Simulation summary

compound & space group & method & E$_f$ [eV/atom] \\
\hline
potassium tellurite & P-3, no. 147 & r²SCAN & -1.64 \\
SrCaGa$_6$ & Imma, no. 74 & r2SCAN+rVV10 & -0.51 \\
NaMg$_2$TcN$_4$ & Pmn2$_1$, no. 31 & r²SCAN & -0.64 \\
K$_4$HgSb$_2$ & R-3m, no. 166 & r2SCAN+rVV10 & -0.54 \\
zinc antimonite & P4$_2$/mbc, no. 135 & r²SCAN & -1.48 \\
scandium thiophosphate & P4/nbm, no. 125 & r2SCAN+D4 & -0.93 \\
CaAu2 & I4/mmm & GGA-PBEsol & -0.63 \\
MnAs$_2$ & Pnnm, no. 58 & GGA-PBE & -0.19 \\